When MoCa2SeO8 in I-4 (+1.8% shear strain between [110] and [001]) is calculated with PET-MAD-S 1.6 (machine-learned potential), the strain energy Es is 0.509 meV/atom and the shear stress is 0.708 GPa.
We ran optB88-vdW on Cu2HgSiO4 in Pmn21 (-0.75% uniaxial strain along [010]) and found that its strain energy Es is 0.124 meV/atom and its tension-positive uniaxial stress is -0.449 GPa.
We ran CHGNet 0.3.0 (machine-learned potential) on MnTeS2 in R-3m (+1% biaxial strain in the (0001) plane) and found that its strain energy Es is 1.161 meV/atom and its average in-plane stress (tensile positive) is 1.010 GPa.
We ran r²SCAN+rVV10 on h-BN in P63/mmc (+1.5% uniaxial strain along [1-100]) and found that its strain energy Es is 5.214 meV/atom and its tension-positive uniaxial stress is 12.89 GPa.
When Ta2Ba4O9 in P63/m (-1.2% uniaxial strain along [1-100]) is calculated with r2SCAN, the strain energy Es is 0.877 meV/atom and the tension-positive uniaxial stress is -1.194 GPa.
We ran PET-OMAD-S (machine-learned potential) on Ga2CdZnCu2S6 in P1 (+1.2% biaxial strain in the (001) plane) and found that its strain energy Es is 2.568 meV/atom and its average in-plane stress (tensile positive) is 1.738 GPa.
We ran SevenNet-0 (machine-learned potential) on PtNiCo2W2Ti2 in Cmmm (+1% biaxial strain in the (001) plane, other dimensions held) and found that its strain energy Es is 4.722 meV/atom and its average in-plane stress (tensile positive) is 5.303 GPa.
When Al4CO4 in Cmc21 (+0.5% uniaxial strain along [100]) is calculated with MACE-MPA-0 (machine-learned potential), the strain energy Es is 0.208 meV/atom and the tension-positive uniaxial stress is 1.062 GPa.
We ran PBEsol on Si3As4 in P-43m (-4.5% uniaxial strain along [111]) and found that its strain energy Es is 17.40 meV/atom and its tension-positive uniaxial stress is -5.806 GPa.
When Pd4SrO8 in R-3m (-1.5% biaxial strain in the (0001) plane) is calculated with PBEsol, the strain energy Es is 4.173 meV/atom and the average in-plane stress (tensile positive) is -3.104 GPa.
When hexagonal TiZnO3 (+1% biaxial strain in the (0001) plane) is calculated with PBEsol, the strain energy Es is 2.387 meV/atom and the average in-plane stress (tensile positive) is 3.976 GPa.
When ordered Hg0.6Zn0.4S in R3m (+2% biaxial strain in the (11-20) plane) is calculated with optPBE-vdW, the strain energy Es is 5.133 meV/atom and the average in-plane stress (tensile positive) is 1.764 GPa.
We ran r2SCAN on H-type La2Si2O7 in P-1 (+0.75% uniaxial strain along [010]) and found that its strain energy Es is 0.346 meV/atom and its tension-positive uniaxial stress is 1.105 GPa.
We ran MACE-MPA-0 (machine-learned potential) on SrPbHf2O6 in Imm2 (-1.5% biaxial strain in the (100) plane) and found that its strain energy Es is 6.553 meV/atom and its average in-plane stress (tensile positive) is -5.075 GPa.
We ran PET-MAD-S 1.6 (machine-learned potential) on WO3 in P4/nmm (+0.75% shear strain between [001] and [100]) and found that its strain energy Es is 0.146 meV/atom and its shear stress is 0.422 GPa.
When V2Se3 in C2/m (+0.8% uniaxial strain along [010]) is calculated with r²SCAN+D3(BJ), the strain energy Es is 0.664 meV/atom and the tension-positive uniaxial stress is 1.391 GPa.
When Ni9PtFe2 in Cmmm (+1.5% uniaxial strain along [001]) is calculated with EAM (force field), the strain energy Es is 0.870 meV/atom and the tension-positive uniaxial stress is 1.717 GPa.
When ZrMgF6 in P4/mmm (+2.4% biaxial strain in the (001) plane) is calculated with SevenNet-0 (machine-learned potential), the strain energy Es is 13.47 meV/atom and the average in-plane stress (tensile positive) is 4.981 GPa.
When Al5Cu2AgNi2 in C2/m (+2.4% biaxial strain in the (010) plane) is calculated with PBEsol (remark: doubtful), the strain energy Es is 11.05 meV/atom.
We ran N12 on Al2In4NAs5 in P3m1 (-2% biaxial strain in the (0001) plane) and found that its strain energy Es is 8.413 meV/atom and its average in-plane stress (tensile positive) is -2.806 GPa.
When K2ScInO4 in P-6m2 (+2% biaxial strain in the (0001) plane, other dimensions held) is calculated with PBEsol, the strain energy Es is 8.709 meV/atom and the average in-plane stress (tensile positive) is 5.093 GPa.
When Al2Ga4InSb7 in R3m (-3% biaxial strain in the (0001) plane) is calculated with r2SCAN, the strain energy Es is 21.28 meV/atom and the average in-plane stress (tensile positive) is -3.942 GPa.
We ran PBEsol on Cd5ZnS2Te4 in Cm (+3% biaxial strain in the (001) plane, other dimensions held) (remark: doubtful: two programs disagree under PBEsol) and found that its strain energy Es is 15.89 meV/atom.
When Hf2Ge in I4/mcm (+0.8% biaxial strain in the (110) plane) is calculated with HSE06, the strain energy Es is 2.224 meV/atom and the average in-plane stress (tensile positive) is 2.142 GPa.